Computed values

Formula	Case	Theory	Remark	Result
thermal atomic layer deposition of MoSi₂ on the Si-terminated (101̄1) surface of hexagonal MoSi₂ using sequential MoF₅, SiHCl₃ and H₂ pulses	doses: 10 Pa for 2 s then 100 Pa for 10 s then 100 Pa for 10 s, with 5 s purges	a mean-field microkinetic model on optB88-vdW//rev-vdW-DF2 (worse than guessing on published processes)	this model missed its lab check; saturation is unsure, as dense layers rebuild the surface; self-limited growth, off the film's composition	net Mo deposition per ALD cycle at 300 °C 0.17 atoms/nm²; net Si deposition per ALD cycle at 300 °C 0.00 atoms/nm²; net Mo deposition per ALD cycle at 400 °C 1.2 atoms/nm²; net Si deposition per ALD cycle at 400 °C 0.00 atoms/nm²
thermal atomic layer deposition of Mo on Mo(111) from MoO₂I₂ and H₂O, with MoO₂I₂ dosed first	doses: 10 Pa for 2 s then 100 Pa for 10 s, with 5 s purges	a mean-field microkinetic model on RPBE//rev-vdW-DF2 (worse than guessing on published processes)	this model missed its lab check; a real surface may go on oxidising; saturation is unsure, as dense layers rebuild the surface; no growth of Mo, with solid Mo4O11 favoured; that may be false, as this functional puts deposition too far uphill	net Mo deposition per ALD cycle at 200 °C 0.00 atoms/nm²